First-principles data

Crystal	Symmetry	Case	Theory	Remark	CBM effective mass [m₀]
Cu2SnSiO6	Pmm2	-	v2-sregTM	not the ground state	1.46
Sn3S5Se	No. 146	-	r²SCAN+SOC	-	0.42
AgYSrSe3	No. 63	-	r²SCAN	-	0.70
Y3Sc5N8	No. 166	-	HSE06	-	0.24
RbSrSbCl6	P312	-	r²SCAN+rVV10	-	1.05
InTl2Sc3S6	No. 12	-	PBEsol	doubtful	0.89
AlInTe3	No. 11	-	r²SCAN	-	0.54
Hg2Cd2MgS5	No. 160	-	AM05	-	0.08
Zn4SrBa3O8	No. 6	-	r²SCAN	-	0.35
Ba4BiTe2I	I4/mmm	-	MS-PBEl	-	0.37
SiGeS4	P21	-	HSE06+D3(BJ)	-	0.82
BiNa2H	No. 107	-	r²SCAN	doubtful	0.13
BaSnTe2	R-3m	-	HLE17	-	0.29
Sr4SnTe5	I4/mmm	-	r²SCAN	-	0.17
SrCsAs	No. 129	-	optB88-vdW	-	0.22
MgCdO2	Pmmn	-	LDA	-	0.22
ZnAg2GeSe2S2	No. 5	-	r²SCAN	-	0.13
TaSc2LiO6	No. 146	-	PBEsol	doubtful	3.12
SnCoLi2S4	No. 121	-	HSE06	-	0.88
SrNaP	No. 189	fixed NaBaP cell	LDA	-	0.13
In4TeSeS2	No. 8	-	r²SCAN+D3(BJ)	-	0.15
ThSrF6	No. 148	-	SG4	-	0.67
SnInTlHgI4	No. 8	-	r²SCAN	-	0.32
GaBiAg2Te4	No. 82	-	EV93	-	0.41
TlMgO6I	No. 149	-	PBEsol	-	0.19
CaZnOSe	P63mc	-	r²SCAN	-	0.23
Pb3SnHg4S4	No. 156	-	rev-vdW-DF2	-	0.23
HfSi5C6	No. 146	-	LAK	-	0.47
Ag3Na3As2	No. 166	-	MS1	-	0.15
BiLaRb2Te4	No. 10	-	PBEsol	doubtful	0.23
Cs4AuBr3	Cmmm	-	PBEsol	-	0.61
CaNa2Cl4	No. 65	-	WC	-	0.43